Q: What does PBE+D3(BJ) give for AgInP2O6 (space group C2, No. 5)?
A: The electron effective mass m* is 0.45 m0.